Compound & Space group & Case & Method & Remark & Result & measured \\
\hline
CoNiB2 & Amm2 & (010) surface, 8.6 Å film & DFT (PBEsol) & - & surface energy 3.13 J/m2 & - \\
cubic AlN & F$\bar{4}$3m & (110) slab, 4.6 Å thick film & r²SCAN+rVV10 & - & electron affinity 3.29 eV & AlN (P63mc): electron affinity = 1.9 eV \\
tetragonal W$_2$B & I4/mcm & vanadium atom occupying a W lattice site, on 1 of 16 sublattice sites & r²SCAN+SOC & - & density of states within about 0.4 eV of the Fermi level 0.491 states/eV per atom & - \\
Hf2ZrC3 & Immm & B substituting for C (site 2 of 2), 1 in 15 & PET-OMat-S (machine-learned potential) & - & substitution energy 1.31 eV & - \\
rhombohedral NbTaLi$_2$O$_6$ & R$\bar{3}$ & (11$\bar{2}$0) slab, 7.7 Å thick film & DFT (PBEsol) & - & electron affinity 4.20 eV & - \\
rhombohedral PbBr$_2$ & R$\bar{3}$m & two-dimensional crystal, number of layers: 2 & rVV10 & - & cleavage energy 0.24 J/m2 & - \\
GaAlPSb & R3m & - & PET-OMat-S (machine-learned potential) & - & elastic constant C44 28.68 GPa; Poisson's ratio (Hill average) 0.266; Vickers hardness (empirical estimate) 4.680 GPa; longitudinal speed of sound in a polycrystal 4.897 km/s; transverse speed of sound in a polycrystal 2.763 km/s; elastic Debye temperature 310.9 K & - \\
orthorhombic ThGe$_2$ & Cmcm & (001) slab, 7.9 Å thick film & r2SCAN meta-GGA & - & work function 3.73 eV & - \\
trigonal AlGaAs$_2$ & P3m1 & (11$\bar{2}$0) slab, 6.0 Å thick film & DFT (PBEsol) & - & mean distance to the nearest neighbour 2.442 Å; distance between the film's outermost nuclei 4.464 Å; shortest distance between two atoms 2.413 Å & - \\
rock salt NaH & - & (001) slab, 7.2 Å thick film & DFT (PBEsol) & - & ionization potential 4.11 eV & - \\
monoclinic TiHfSi$_2$ & P2$_1$/m & (010) slab, 5.6 Å thick film & DFT (PBEsol) & - & work function 4.03 eV & - \\
GaAl4P4As & R3m & (11-20) surface, 7.8 Å film & DFT (PBEsol) & doubtful: the cell isn't fully relaxed & surface energy 0.91 J/m2 & - \\
hexagonal GeC & P$\bar{6}$m2 & two-dimensional crystal, number of layers: 2 & rev-vdW-DF2 & - & mean distance to the nearest neighbour 1.866 Å; height between the outermost atoms 3.542 Å; mean spacing of the layers 3.536 Å & - \\
rhombohedral PbBaSSe & R3m & - & DFT (PBE) & without LO-TO splitting & highest zone-center phonon 188 cm-1 & - \\
CdCl2-type CoCl2 & R-3m & sheet, 2 layers & LDA (VWN) & - & largest spin moment on one atom 2.486 μB & - \\
tetragonal Bi$_2$O$_2$Se & I4/mmm & (101) slab, 3.7 Å thick film & HSE06@PBE & - & electron affinity 3.30 eV & - \\
tetragonal Cd$_2$MgCu$_3$P$_4$ & P$\bar{4}$2m & - & DFT-LDA & - & density of states within about 0.4 eV of the Fermi level 0.446 states/eV per atom & - \\
monoclinic ZrO$_2$ & P2$_1$/c & (001) slab, 5.3 Å thick film & DFT (PBE) & doubtful: the cells may differ in a second way, such as a distortion that only some of them made, so their differences needn't come from the stated change & mean distance to the nearest neighbour 1.994 Å; distance between the film's outermost nuclei 4.507 Å; shortest distance between two atoms 1.979 Å & - \\
zinc blende TiC & - & (110) slab, 11.7 Å thick film & r²SCAN+rVV10 & - & ionization potential 3.70 eV & - \\
trigonal HfSe$_2$ & P$\bar{3}$m1 & with -0.75% equibiaxial strain applied parallel to (0001) & MS2 & - & calculated widest gap near the Fermi level 0.315 eV; calculated gap between filled and empty levels 0.315 eV & unstrained HfSe2 (P-3m1): band gap = 1.1 eV \\
PbSnSeS2 & - & sheet & DFT-LDA & - & formation energy -0.37 eV/atom & - \\
β-MoGe2 & I4/mmm & Pb substituting for Mo, under +1% of biaxial strain in the (001) plane, 1 in 9 & SevenNet-l3i5 (machine-learned potential) & - & substitution energy 4.14 eV & - \\
monoclinic Ti$_4$ZrN$_5$ & C2/m & - & r2SCAN meta-GGA & - & density of states within about 0.4 eV of the Fermi level 0.407 states/eV per atom & - \\
anti-CdI2-type Ti2O & P-3m1 & (10-10) surface, 10.3 Å film & DFT-LDA & doubtful: it includes the strain energy of another functional's geometry & surface energy 3.01 J/m2 & - \\